VW2Se2S2 in P-1, #2 was studied in r²SCAN+rVV10, where its wavenumber of the softest optical phonon equals 106 cm^-1. Within r2SCAN, CuWMoO7 in P-1, #2 is found to have a wavenumber of the softest optical phonon of 44 cm^-1. Ba4NiO5 in Immm, #71 was studied in r²SCAN+U, where its wavenumber of the softest optical phonon equals 56 cm^-1, its lowest polar phonon frequency equals 56 cm^-1 and its width of the negative-permittivity region between 30 and 330 cm⁻¹ equals 44 cm^-1. CrVO4 in Pmn21 was studied in r²SCAN+U, where its wavenumber of the softest optical phonon equals -123 cm^-1. Within r²SCAN+U, La2NiTiO6 in P-1, #2 is found to have a wavenumber of the softest optical phonon of 70 cm^-1. Within r²SCAN+rVV10, WSeS in P31m, #157 is found to have a wavenumber of the softest optical phonon of 70 cm^-1 and a highest optical phonon frequency for q → 0 including the nonanalytic term of 419 cm^-1. Within r2SCAN, WO3 in P31m, #157 is found to have a wavenumber of the softest optical phonon of 78 cm^-1 and a width of the negative-permittivity region between 770 and 1250 cm⁻¹ of 141 cm^-1. Within r²SCAN+D4, GeO(SeO3) in Pnma, #62 is found to have a wavenumber of the softest optical phonon of 42 cm^-1, a highest optical phonon frequency for q → 0 including the nonanalytic term of 914 cm^-1, a total bandwidth of hyperbolic dispersion of 531 cm^-1 and a lowest polar phonon frequency of 184 cm^-1. Within r²SCAN+U, Na5Mn2AlF12 in P-1, #2 is found to have a wavenumber of the softest optical phonon of 63 cm^-1. Ba2NiWO6 in Fm-3m, #225 was studied in r²SCAN+U, where its wavenumber of the softest optical phonon equals 124 cm^-1. CaGeTe2 in R-3m was studied in r²SCAN+rVV10, where its wavenumber of the softest optical phonon equals 52 cm^-1 and its highest optical phonon frequency for q → 0 including the nonanalytic term equals 226 cm^-1. Within r²SCAN+rVV10, MgBeF4 in Cmcm, #63 is found to have a wavenumber of the softest optical phonon of 148 cm^-1, a highest optical phonon frequency for q → 0 including the nonanalytic term of 1007 cm^-1, a total bandwidth of hyperbolic dispersion of 558 cm^-1 and a lowest polar phonon frequency of 148 cm^-1. Ba2VWO6 in Fm-3m, #225 was studied in r²SCAN+U, where its wavenumber of the softest optical phonon equals 122 cm^-1. Within r²SCAN+U, Na3CaFe2(PO4)3 in C2/c, #15 is found to have a wavenumber of the softest optical phonon of 69 cm^-1. Within r²SCAN+U+rVV10, Cu(BF4)F in C2/m, #12 is found to have a wavenumber of the softest optical phonon of 33 cm^-1. Within r²SCAN+U, Na4CaFe3(PO4)4 in P2/m is found to have a wavenumber of the softest optical phonon of 70 cm^-1.